First-principles data

According to PBEsol, AsCuSiZr (P4/nmm) has a λ⟨ω²⟩ of 147 meV² and an Allen–Dynes logarithmic average frequency of 25.2 meV.
According to PBEsol, CaCu2Si2 (I4/mmm) has a λ⟨ω²⟩ of 216 meV² and an Allen–Dynes logarithmic average frequency of 21.7 meV.
According to PBEsol, BaIn2 (Imma) has a λ⟨ω²⟩ of 22 meV² and an Allen–Dynes logarithmic average frequency of 9.2 meV.
According to PBEsol, SbThZr (I4/mmm) has a λ⟨ω²⟩ of 71 meV² and an Allen–Dynes logarithmic average frequency of 12.5 meV.
At the PBEsol level, Be3CuMo2 (P63/mmc) shows a λ⟨ω²⟩ of 361 meV² and an Allen–Dynes logarithmic average frequency of 33.0 meV.
At the PBEsol level, rock-salt AsPa shows a λ⟨ω²⟩ of 15 meV² and an Allen–Dynes logarithmic average frequency of 11.3 meV.
At the PBEsol level, AuBrTe2 (Cmcm) shows a λ⟨ω²⟩ of 13 meV² and an Allen–Dynes logarithmic average frequency of 7.8 meV.
At the PBEsol level, SrCoB (P4/nmm) shows a λ⟨ω²⟩ of 118 meV² and an Allen–Dynes logarithmic average frequency of 23.4 meV.
According to PBEsol, cubic rhenium trioxide (Pm-3m) has a λ⟨ω²⟩ of 878 meV² and an Allen–Dynes logarithmic average frequency of 48.4 meV.
At the PBEsol level, MgPd2Cu (I4/mmm) shows a λ⟨ω²⟩ of 33 meV² and an Allen–Dynes logarithmic average frequency of 13.2 meV.
According to PBEsol, Ac2AgGa7 (P-4m2) has a λ⟨ω²⟩ of 52 meV² and an Allen–Dynes logarithmic average frequency of 9.5 meV.
According to PBEsol, CdCu4Yb (F-43m) has a λ⟨ω²⟩ of 54 meV² and an Allen–Dynes logarithmic average frequency of 14.3 meV.
According to PBEsol, HfMo2 (Fd-3m) has a λ⟨ω²⟩ of 123 meV² and an Allen–Dynes logarithmic average frequency of 18.4 meV.
At the PBEsol level, HHf2N (P3m1) shows a λ⟨ω²⟩ of 468 meV² and an Allen–Dynes logarithmic average frequency of 25.3 meV.
At the PBEsol level, CsCl-type AgY shows a λ⟨ω²⟩ of 44 meV² and an Allen–Dynes logarithmic average frequency of 9.1 meV.
At the PBEsol level, GaNY3 (Pm-3m) shows a λ⟨ω²⟩ of 176 meV² and an Allen–Dynes logarithmic average frequency of 19.5 meV.
According to PBEsol, YbAg (Pm-3m) has a λ⟨ω²⟩ of 15 meV² and an Allen–Dynes logarithmic average frequency of 7.6 meV.
According to PBEsol, Sc2ZrC2 (R-3m) has a λ⟨ω²⟩ of 362 meV² and an Allen–Dynes logarithmic average frequency of 34.8 meV.
According to PBEsol, zirconium silicon telluride (P4/nmm) has a λ⟨ω²⟩ of 63 meV² and an Allen–Dynes logarithmic average frequency of 18.9 meV.
At the PBEsol level, WC-type molybdenum monocarbide shows a λ⟨ω²⟩ of 554 meV² and an Allen–Dynes logarithmic average frequency of 45.6 meV.
At the r²SCAN level, BaCd2Ge2Li2 (R-3m) shows a λ⟨ω²⟩ of 91 meV² and a logarithmic moment ω_log of the Eliashberg spectral function at the r2SCAN level of 11.6 meV.
According to PBEsol, CsCl-type TlYb has a λ⟨ω²⟩ of 15 meV² and an Allen–Dynes logarithmic average frequency of 6.9 meV.
At the PBEsol level, cubic lutetium dihydride shows a λ⟨ω²⟩ of 1324 meV² and an Allen–Dynes logarithmic average frequency of 25.1 meV.
At the PBEsol level, 1T-PtSe2 (P-3m1) shows a λ⟨ω²⟩ of 91 meV² and an Allen–Dynes logarithmic average frequency of 15.7 meV.